Calculated properties

compound & space group & method & remark & net magnetization [μB/atom] & lab value \\
\hline
Fe1 Pt1 Sb1 & F-43m, no. 216 & DFT-PBE & - & 0.0 & - \\
Au1 Ga1 P2 S6 & R3, no. 146 & DFT (r2SCAN) & - & 0.0 & - \\
Se1 Sn1 & P4/nmm, no. 129 & DFT-PBE & - & 0.0 & - \\
In2 Te4 V1 & P-3m1, no. 164 & r²SCAN+rVV10 & the magnetic order is undecided & 0.0 & - \\
Ba2LuVO6 & Fm-3m & r²SCAN+rVV10 & - & 0.0 & - \\
Bi1 Mn1 & P4/nmm, no. 129 & r²SCAN+rVV10 & - & 2.0 & Bi1 Mn1 (P63/mmc): saturation moment per atom = 1.98 μB (0 K) \\
Ba1 Si1 Tc1 & P4/nmm, no. 129 & DFT-PBE & - & 0.0 & - \\
M'-EuTaO4 & - & DFT (r2SCAN) & the magnetic order is undecided & 0.0 & - \\
Bi3 Mg2 Pb1 Rb3 & Pmmn, no. 59 & r²SCAN+rVV10 & - & 0.0 & - \\
Ca5 Mn4 O10 & C2/m, no. 12 & r²SCAN+U & - & 0.0 & - \\
B1 Li1 O2 & P4_12_12, no. 92 & hybrid DFT (HSE06) & - & 0.0 & - \\
Ir3 Li1 Y2 & P6_3/mmc, no. 194 & DFT (r2SCAN) & - & 0.0 & - \\